Simulation summary

| formula | symmetry | theory | calculated lowest direct band-gap energy E_dir [eV] |
|---|---|---|---|
| orthorhombic Al2PN | Amm2 | HSE06 | 1.062 |